First-principles data

Compound  Space group  System  Functional  Remark  Result
Cl4 H1 In5 O6  Cmc2₁, No. 36  (010) face  r²SCAN+rVV10  -  ionization potential (semilocal DFT) 8.02 eV; semi-local DFT electron affinity (EA) 5.52 eV
Gd15 Mn1 O24  C2, No. 5  -  HSE  -  computed minimum direct energy gap 3.31 eV; computed energy gap including spin-orbit interaction 3.31 eV
Ba7 Mg2 Nb6 O24  R3̄m, No. 166  -  HSE  -  net spin moment 0.0 μB/atom
Al1 Ir2 O6  P2₁/c, No. 14  -  r²SCAN  -  net spin moment 0.0 μB/atom
Ge2 Ir4 La1 Rb1 Si2  P4/mmm, No. 123  (001) face, a different cut  r²SCAN  -  γ_surf 0.5 J/m^2
As4 Hf1 Lu2 Mg1  I4/mmm, No. 139  (001) face  r²SCAN  -  γ_surf 0.7 J/m^2
UGe7V8O32  Fmm2  -  r²SCAN+U  the magnetic order is undecided  largest atomic magnetic moment 1.36 Bohr magnetons; magnetization 0.24 T; magnetic energy difference ΔE = E_other − E_FM (lowest-energy other order) -1 meV per magnetic atom
Sr16Sn7WO32  P2/m  (001) surface  r²SCAN  may be polar  γ_surf 0.8 J/m^2
Pb6Zr15N10  P-3m1  (0001) surface  r²SCAN  on (0001), next to Pb  E_a(H₂O* dissociation, r2SCAN) 2.13 eV; kinetic barrier to dissociative adsorption of H₂O gas with the r2SCAN meta-GGA 2.03 eV; dissociative chemisorption energy of H₂O with fragments on neighbouring sites at the r²SCAN level 1.78 eV; r2SCAN TS energy for H₂O dissociation relative to the gas-phase molecule and clean surface 2.03 eV
I6 Pb1 Ti1  P1̄, No. 2  -  r²SCAN+rVV10  -  bulk modulus B_0 18 GPa
Co4 Sn1 Zr1  F4̄3m, No. 216  -  r²SCAN  -  crystal density 8.86 g/cc; ΔE vs. competing phases 103 meV per atom; cohesion energy 4.80 eV per atom; electronic DOS g(E_F) 1.08 per eV per atom
Ag12 Au21 Pd1 Pt2  P1̄, No. 2  -  r²SCAN  -  cell volume per atom 17 Å^3/atom